Calculated properties

PbFCl-type ZrOS, wavelength: 193; HSE06 with independent particles; absorption coefficient α at λ = 193 nm from the HSE06 band structure 133.38 per μm; independent-particle optical dielectric constant from the HSE06 band structure 8.00
Ba2Ca2Zn3As3F5 in No. 129, wavelength: 193; HSE06 with independent particles; absorption coefficient α at λ = 193 nm from the HSE06 band structure 135.37 per μm; independent-particle optical dielectric constant from the HSE06 band structure 6.23
LaAuO2 in No. 166, wavelength: 193; HSE06 with independent particles; absorption coefficient α at λ = 193 nm from the HSE06 band structure 39.54 per μm; independent-particle optical dielectric constant from the HSE06 band structure 4.37; Abbe number νd calculated with HSE06 bands 17.9
BaPr2Te2F4 in No. 139, wavelength: 193; HSE06 with independent particles; absorption coefficient α at λ = 193 nm from the HSE06 band structure 96.86 per μm; independent-particle optical dielectric constant from the HSE06 band structure 5.82
BaLa2MnSeS4 in No. 140, wavelength: 193; HSE06 with independent particles; absorption coefficient α at λ = 193 nm from the HSE06 band structure 120.53 per μm; independent-particle optical dielectric constant from the HSE06 band structure 6.09